[r2SCAN+rVV10] TiCl2F2 (C2/m): density ρ = 2.65 g/cc, signed distance to the hull of all other phases (positive above) = -16 meV/atom, cohesive energy of the solid = 4.65 eV per atom
[GGA-PBE] Ac2O2Se (P-3m1): density ρ = 8.06 g/cc, signed distance to the hull of all other phases (positive above) = -107 meV/atom, cohesive energy of the solid = 6.28 eV per atom